Calculated properties

Calculations on the reaction O-Hf(OMe)3* + H2O → O-Hf(OH)(OMe)2* + MeOH (co-reactant's ligand exchange; following O-H* + Hf(OMe)4 → O-Hf(OMe)3* + MeOH; the grafted Hf is bonded to two O of the surface) on hydroxylated monoclinic HfO2(-111), with 2.3 terminal OH and 2.3 bridging OH per nm² (1.31 nm² cell) with r2SCAN+rVV10 yield a Bader charge of the reacting Hf atom at the transition state of 2.68 e and a Bader charge of the reacting H atom at the transition state of 0.64 e.